Simulation summary

## LaAlSi2 [P-3m1]
phonons alone in PBEsol, at 300 K results
300 K mean free path of conduction electrons: 10.2 nm

## SrAl2SiP [P3m1]
phonons alone in PBEsol, at 300 K results
300 K mean free path of conduction electrons: 7.0 nm

## Ni2BeSi2 [P-3m1]
phonons alone in PBEsol, at 300 K results
300 K mean free path of conduction electrons: 20.1 nm

## W2Ir3Zn [P-6m2]
phonons alone in PBEsol, at 300 K results
300 K mean free path of conduction electrons: 10.2 nm

## CaLu2BiPo2 [P-3m1]
phonons alone in PBEsol, at 300 K results
300 K mean free path of conduction electrons: 10.8 nm

## Nb2Zn3Ga3 [R-3m]
phonons alone in PBEsol, at 300 K results
300 K mean free path of conduction electrons: 11.7 nm

## Ta5Mo2Re [P4/mmm]
phonons alone in PBEsol, at 300 K results
300 K mean free path of conduction electrons: 14.9 nm

## PdAg [P4/nmm]
phonons alone in PBEsol, at 300 K results
300 K mean free path of conduction electrons: 28.4 nm